1. bare C54-TiSi2(001), reaction Hf(NMe2)4 → C8H23HfN4* + H* (by C-H scission; Hf(NMe2)4 = tetrakis(dimethylamido)hafnium) at a full inhibitor layer of acetylacetone (enol) (bound by Hacac → C5H7O2* + H*; 2.6 per nm²), 1.57 nm² cell, gas at 10 Pa: transition-state theory on rev-vdW-DF2//r2SCAN+rVV10 (remark: not checked against measurements; other bonds change too; the slab has a lower form; with estimated vibrations) log10(r_net / s⁻¹) per site at 150 °C, competing reactions neglected -21.9, log10(r_net / s⁻¹) per site at 250 °C, competing reactions neglected -19.1, log10(r_net / s⁻¹) per site at 350 °C, competing reactions neglected -17.1
2. gas-phase reaction Si(CH3)2(N(CH3)2)2 + Si(OCH3)(OSiH3)3 → Si(CH3)2(N(CH3)2)(OSi(OSiH3)3) + N(CH3)3, second reactant: a molecular model of a methoxy group; surface modeled: silica: ωB97M-V//ωB97X-D3(BJ) (remark: not checked against measurements) enthalpy of reaction at 298 K -122.4 kJ mol⁻¹, Gibbs free energy change for the reaction at 100 °C and 1 bar -97.6 kJ mol⁻¹, Gibbs free energy change for the reaction at 200 °C and 1 bar -92.6 kJ mol⁻¹, Gibbs free energy change for the reaction at 300 °C and 1 bar -87.9 kJ mol⁻¹, Gibbs free energy change for the reaction at 400 °C and 1 bar -83.4 kJ mol⁻¹
3. gas-phase dissociative electron attachment e⁻ + WO2(OH)(OtBu) → WO2(OH)⁻ + OtBu: ωB97M-V//ωB97X-D3(BJ) (remark: not checked against measurements) Eth (thermochemical, 0 K) 2.58 eV
4. AsH₃ on Ru(0001) precovered with 0.25 ML O in hcp sites, (2×2) cell, molecular adsorption, coverage 0.99 nm⁻²: rev-vdW-DF2 (remark: at best metastable, as a reacted form is lower in r2SCAN+rVV10) shortest As-Ru bond length between adsorbate and surface 2.46 Å
5. silicon, defect pair of a substitutional Ga atom and an interstitial F atom, charge 0, C1 symmetry, local vibrational mode: the only one, mainly a stretch of Si-F: DFT (r2SCAN) proportion of the vibrational mode's kinetic energy localised on the fluorine of the defect 0.68, fractional contribution to the mode kinetic energy from a Si neighbour 1.65 Å away from the F of the defect 0.32, angle of the mode eigenvector to a ⟨111⟩ axis at the defect's fluorine atom 6 °
6. process CoH₂F(g) + e⁻ → CoHF(g) + H⁺(g) + 2e⁻: r2SCAN-D4//ωB97X-D3(BJ) (remark: not checked against measurements; a ground state's spin is unsure; a species has a lower, rearranged form) Eth (thermochemical, 0 K) 14.70 eV
7. amorphous InGaZnO₄ with a low mass density of 5.24 g cm⁻³, Ga atom (bonded to 4 O; 3.42 Å from the defect) at interstitial H (charge -1; as a hydroxyl; nearest metals Ga at 2.5 Å, Ga at 2.7 Å, In at 2.7 Å, Ga at 3.3 Å and Zn at 3.3 Å): LAK on r2SCAN geometries (remark: such values missed their lab check; a learned potential made the glass; metals trap two of the electrons, and in HSE06 such forms are almost never as stable as charge +1; includes a lasting rearrangement of the glass) ⁷¹Ga quadrupole coupling constant (C_Q) 14.9 MHz
8. gaseous Mo(C6H6)⁻, doublet, anion of: (benzene)molybdenum: ωB97X-D3(BJ) ZPE correction 2.741 eV
9. gallium nitride, Ge dopant on a N site, overall spin moment 1 μB when the defect charge is 0, 0 μB when it is -1: r2SCAN + one-dimensional multiphonon theory with HSE06 coupling (remark: from an extrapolated curve; other routes probably dominate; such values missed their lab check badly, and real capture can be far faster) σp (direct multiphonon, 300 K, q = -1) 2e-17 cm²
10. amorphous Al₂O₃ with 7.2 OH/nm², reaction C6H6N* + H2O → aniline + OH* at a full inhibitor layer of aniline (bound by aniline + OH* → C6H6N* + H2O; 4.5 per nm²), supercell area 1.11 nm², p_gas = 10 Pa: transition-state theory on ωB97M-V//r2SCAN+rVV10 (remark: r2SCAN+rVV10 missed its lab check on layers' densities and losses; one patch of a glass that a learned potential made; the slab has a lower form) base-10 logarithm of the product desorption rate constant in s⁻¹ at 250 °C 12.9
11. gas-phase dissociative ionization e⁻ + MoCp2(OMe) → MoCp(OMe)⁺ + Cp + 2 e⁻: r2SCAN-D4//ωB97X-D3(BJ) (remark: not checked against measurements) Eth (thermochemical, 0 K) 8.95 eV
12. W substituting for In, with H added, near the a-HfO₂/a-In₃GaZn₂O₈ interface, 1.3 Å into the a-In₃GaZn₂O₈ from interface 1: HISS (remark: one site in one model; includes a wider rearrangement of the stack; not checked against measurements) binding energy with respect to atomic H (positive = exothermic binding), q = +2 → +2 1.89 eV, binding energy with respect to atomic H (positive = exothermic binding), q = +1 → +1 2.50 eV
13. cleavage of the Ge–O bond by aqueous OH⁻ in the Ge(OH)F₂-OGe(OH)₃ cluster model of GeO₂, 1 M etchant, 3 more waters treated explicitly, associative channel, distinct from the lowest-lying path found: ωB97M-V/C-PCM//B3LYP-D4 (remark: this method missed its lab check) activation free energy at 25 °C (largest rise from the reactants or any earlier minimum) 59.5 kJ mol⁻¹
14. a single Rh adatom on two layers of pseudomorphic Cu on Rh(111): DFT-PBEsol (remark: the same calculation in r2SCAN+rVV10 missed its lab check on metal adatoms; the added element's arrangement is assumed) E_ads (vs. isolated atom, negative = bound) -4.503 eV
15. Si substituting for Co at the coincidence interface of Si-terminated CoSi2(111) with N-terminated WC-type TaN(0001), interface area per antisite atom 0.86 nm², commensurate at 7:12 surface cells, 10.9° twist, TaN strains -2.2% / -2.2%: RPBE (remark: not checked against measurements; an idealized interface, with no sites tried inside the TaN; a lower structure may exist; the clean interface may be only metastable) solute segregation energy to the energetically preferred site from a substitutional site in bulk CoSi₂ (negative if bound) -1.01 eV
16. gallium arsenide, defect pair of an O dopant on an As site and an interstitial H atom, minimum-energy configuration at every charge state: hybrid DFT (HSE06) (remark: it may have changed its form) Ev-referenced +2/0 charge-state transition energy at -2% biaxial strain in the (001) plane, most favourable orientation 0.250 eV